First-principles data

r²SCAN+rVV10 gives the reaction Hf(OtBu)4 → Hf(OtBu)3* + OtBu* (Hf(OtBu)4 = tetrakis(tert-butoxo)hafnium) on bare noncrystalline HfO₂ (in-plane cell area 1.19 nm²) (remark: one patch of a glass that a learned potential made) a length of the new Hf-O bond in the product (shorter of two) of 1.94 Å and a length of the new Hf-O bond in the product (longer of two) of 2.00 Å.
r²SCAN+rVV10 predicts that the reaction O-H* + HfCl4 → O-HfCl3* + HCl on Si0.5Ge0.5(100), with OH on each dimer's Si and H on its Ge, on alternate sides of the row (1.22 nm² cell) (remark: one random arrangement of the alloy) has a Hf–O bond length of the newly formed bond in the product of 1.88 angstrom.